Calculated properties

* orthorhombic TaNiSi4 (#22): LAK (remark: doubtful: it includes the strain energy of another functional's geometry) heat of formation 0.12 eV per atom
* rhombohedral Ag2TaNbO6 (#146), biaxial ε∥ = +2%, (11-20) plane: PBE0@PBE calculated Eg (direct) 4.570 eV
* ZnSiO3 (R32): PBE0@PBE calculated VBM–CBM gap 6.03 eV
* tetragonal NaCuSe (#129), uniaxial strain ε = -2.4% along [110]: DFT-HSE06 calculated VBM–CBM gap 1.28 eV
* Ge2CO2 (I-4m2), -0.5% biaxial strain in the (001) plane: PBE+D3 (remark: without LO-TO splitting) highest phonon wavenumber at q = 0 (without LO–TO splitting) 772 cm⁻¹
* orthorhombic SrHfPt2 (#38): PET-OMAD-S (machine-learned potential) bulk modulus K 61 GPa
* hexagonal GaAl2BN4 (#187), under 3 GPa pressure: vdW-DF2 calculated VBM–CBM gap 2.23 eV
* PbAl2SnO6 (I-42m): PBE0 calculated VBM–CBM gap 2.18 eV
* rhombohedral CsHgAs3O6 (#146): r²SCAN+D3(BJ) average electron effective mass 1.00 m_e
* trigonal Al3PAsSb (#156), under 2 GPa pressure: DFT-PBE V/N 24.0 Å3/atom
* rhombohedral Ca2Hg3Si (#166): DFT (LDA) (remark: doubtful: it includes the strain energy of another functional's geometry) heat of formation -0.34 eV per atom
* orthorhombic TiCoPtAl (#47), biaxial ε∥ = -2.4%, (001) plane: DFT-PBEsol density of states N(E) averaged over approximately EF ± 0.2 eV 0.798 states/eV per atom, mean Fermi speed 3.100 10⁵ m/s, spin polarisation of the electronic states near the Fermi level 18.27 %, maximum site-projected spin moment 0.774 Bohr magnetons
* trigonal ordered Ta0.5Nb0.5N (#156): DFT-PBEsol unit-cell edge length a 3.137 Å, c-axis lattice parameter 6.014 Å, D_calc 9.777 g cm⁻³, average nearest-neighbor distance ⟨dNN⟩ 1.970 Å
* C15b MgGdNi4: LAK spin polarisation of the electronic states near the Fermi level -36.59 %, maximum site-projected spin moment 6.715 Bohr magnetons
* rhombohedral LuCoMnO4 (#160): DFT-PBE heat of formation -2.11 eV per atom
* tetragonal PtPd2NiSi2 (#115), biaxial ε∥ = +1.5%, (100) plane: DFT-PBE density of states N(E) averaged over approximately EF ± 0.2 eV 0.541 states/eV per atom
* cubic elpasolite Rb2KVF6: DFT-PBEsol density of states N(E) averaged over approximately EF ± 0.2 eV 0.755 states/eV per atom, spin polarisation of the electronic states near the Fermi level 100 %, maximum site-projected spin moment 1.801 Bohr magnetons
* 1T-VTe2 (P-3m1), +1% uniaxial strain along [0001]: LDA (VWN) net magnetic moment μ 0.00 μB per atom
* Cu3Al (Pmmn), -1% biaxial strain in the (001) plane: DFT-r2SCAN longest Al–neighbour distance in the first coordination sphere 2.597 Å, strain perpendicular to the (001) plane 0.882 %
* BiSbSe3, sheet: DFT-PBEsol (remark: without LO-TO splitting) highest phonon wavenumber at q = 0 (without LO–TO splitting) 201 cm⁻¹
* B2 YAu: PET-OMat-S (machine-learned potential) polycrystalline P-wave velocity 3.394 km/s, transverse acoustic velocity vT in polycrystalline form 1.614 km/s, Debye temperature ΘD from the average sound velocity 189.0 K
* tetragonal Zn4SnSiO8 (#82): HSE06@PBE calculated Eg (direct) 3.639 eV
* cubic LiAg2Bi (#225), in the LiAg2Sb lattice: DFT-PBE mean Fermi speed 8.261 10⁵ m/s
* cubic PtNiSi (#216), under 5 GPa pressure: DFT-PBEsol (remark: without LO-TO splitting) highest phonon wavenumber at q = 0 (without LO–TO splitting) 294 cm⁻¹